[PBE] orthorhombic TiTaS2 (Imm2, no. 44), (100) slab, 9.8 Å film: mean distance to the nearest neighbour = 2.470 Å, distance between the film's outermost nuclei = 8.576 Å, shortest distance between two atoms = 2.420 Å
[PBE] trigonal Ga2AlP2Sb (P3m1, no. 156), (11-20) slab, 8.1 Å film: mean distance to the nearest neighbour = 2.415 Å, distance between the film's outermost nuclei = 7.354 Å, shortest distance between two atoms = 2.343 Å
[PBEsol] monoclinic Be2CdZnTe3Se (Cm, no. 8), (010) slab, 10.3 Å film: mean distance to the nearest neighbour = 2.379 Å, distance between the film's outermost nuclei = 8.762 Å, shortest distance between two atoms = 2.140 Å
[r²SCAN] orthorhombic ScZrGa2Ge2 (Amm2, no. 38), (010) slab, 3.9 Å film: mean distance to the nearest neighbour = 2.686 Å, distance between the film's outermost nuclei = 3.307 Å, shortest distance between two atoms = 2.579 Å
[PBEsol] hcp La (P63/mmc), (10-10) surface, 12.7 Å film: mean distance to the nearest neighbour = 3.589 Å, distance between the film's outermost nuclei = 10.42 Å, shortest distance between two atoms = 3.583 Å
[r²SCAN+D3(BJ)] monoclinic ZrCl4 (zirconium tetrachloride) (P2/c, no. 13) (remark: doubtful): mean distance to the nearest neighbour = 2.393 Å
[r²SCAN] orthorhombic WMo2Si6 (C222, no. 21), (001) slab, 13.2 Å film: mean distance to the nearest neighbour = 2.506 Å, distance between the film's outermost nuclei = 11.06 Å, shortest distance between two atoms = 2.432 Å
[PBEsol] rhombohedral InGaS3 (R32, no. 155), (10-10) slab, 5.5 Å film: mean distance to the nearest neighbour = 2.297 Å, distance between the film's outermost nuclei = 6.542 Å, shortest distance between two atoms = 2.144 Å
[PBE+D3(BJ)] monoclinic SnGeSb4Se8 (Cm, no. 8), two-dimensional (2D) nanosheet, 2 layers: mean distance to the nearest neighbour = 2.778 Å, height between the outermost atoms = 23.56 Å, mean spacing of the layers = 13.04 Å
[PBEsol] rhombohedral LuY (R-3m, no. 166), (10-10) slab, 4.0 Å film: mean distance to the nearest neighbour = 3.280 Å, distance between the film's outermost nuclei = 2.667 Å, shortest distance between two atoms = 3.105 Å
[LDA] tetragonal HfTiN2 (P4/mmm, no. 123), (110) slab, 8.7 Å film: mean distance to the nearest neighbour = 2.074 Å, distance between the film's outermost nuclei = 6.622 Å, shortest distance between two atoms = 1.950 Å
[PBEsol] Ge2BiSbTe5 (Cm), (010) surface, 6.1 Å film: mean distance to the nearest neighbour = 2.760 Å, distance between the film's outermost nuclei = 3.649 Å, shortest distance between two atoms = 2.698 Å